Task: estimate the r2SCAN meta-GGA result for CrInS₃Zr in Cmcm, no. 63.
Answer: mean Bader charge (In) 0.55 e, mean Bader charge (Cr) 0.96 e, mean Bader charge (Zr) 2.10 e and mean Bader charge (S) -1.20 e

Q: What does r2SCAN meta-GGA give for As₈AuPt₃ in R3̄, no. 148?
A: The plasma frequency is 2.96 eV, the rms Fermi velocity is 4.28 ×10⁵ m/s, the resistivity times mean free path is 26.7 ×10⁻¹⁶ Ω m², the lowest plasma frequency is 2.79 eV, the highest plasma frequency is 3.28 eV and the resistivity times mean free path along best axis is 22.2 ×10⁻¹⁶ Ω m².

Q: What does r2SCAN+rVV10 give for BiLaLi in P6₃/mmc, no. 194?
A: The states at the Fermi level is 0.65 per eV per atom.

Task: estimate the r2SCAN+rVV10 result for C₈H₂₄Ge₄MnN₂S₁₀ in I4̄, no. 82.
Answer: field gradient Vzz (Mn) 2.83 ×10²¹ V/m², field gradient's asymmetry (Mn) 0.00, quadrupole coupling size (Mn) 22.6 MHz, highest NQR line (Mn) 6.77 MHz, field gradient Vzz (Ge) -5.49 ×10²¹ V/m² and field gradient's asymmetry (Ge) 0.25

Q: What does r2SCAN meta-GGA give for Ca₃Rh₉Si₂Sn₃ in P6̄2m, no. 189?
A: The nearest neighbours (Rh–Si) is 2.37 Å, the nearest neighbours (Rh–Sn) is 2.68 Å and the nearest neighbours (Ca–Rh) is 2.94 Å.

Task: estimate the r2SCAN meta-GGA result for Ir₂NbSrTa in I4̄m2, no. 119.
Answer: field gradient Vzz (Sr) 3.45 ×10²¹ V/m², field gradient's asymmetry (Sr) 0.00, quadrupole coupling size (Sr) 25.4 MHz, highest NQR line (Sr) 4.24 MHz, field gradient Vzz (Ta) 27.4 ×10²¹ V/m² and field gradient's asymmetry (Ta) 0.00

Q: What does r2SCAN meta-GGA give for Co₂W in P6₃/mmc, no. 194?
A: The Curie temperature is 1200 K, the mean field temperature is 1560 K, the Curie Weiss temperature is 1550 K and the magnon bandwidth is 675 meV.

Q: What does r2SCAN meta-GGA give for Ga₃Ge₂La₃Zn in P6̄2m, no. 189?
A: The permittivity at 633 nm (ε1) is 5.9 and the permittivity at 633 nm (ε2) is 29.

Task: estimate the r2SCAN+rVV10 result for K3PmY2Te6 in C2/m.
Answer: distance to the next valence band 0.00 eV

Task: estimate the r2SCAN+rVV10 result for C₁₂H₈N₂O₄S₃ in P2₁2₁2, no. 18.
Answer: mean Bader basin volume (C) 10.4 Å³, mean Bader basin volume (H) 6.0 Å³, mean Bader basin volume (O) 15.7 Å³, mean Bader basin volume (N) 7.2 Å³ and mean Bader basin volume (S) 23.4 Å³

Task: estimate the GW (G0W0@r2SCAN) result for AlAsO4 in P3121.
Answer: theoretical band gap 8.0 eV

Task: estimate the r2SCAN+rVV10 result for BaBi₂In in P4/mmm, no. 123.
Answer: volume 33 Å³ per atom